At the r²SCAN level, lithium barium orthophosphate (LiBaPO4) (P31c, #159) shows a magnetization M of 0.0 μB/atom.
According to HSE06, cesium hexachloropalladate (Cs2PdCl6) (I4/mmm, #139) has a calculated Eg of 1.8 eV.